DFT results

When Si diffusion along the O–Si⁴⁺–O path at the SiO2/Si(110) interface (model D, hop around site 29, ∠Si–O–Si = 158° and 144°) is calculated with HSE06 hybrid DFT, the formation energy referenced to the atom in crystalline Si is 4.59 eV, the reaction energy ΔE for the diffusion step is -1.19 eV and the diffusion barrier is 0.469 eV.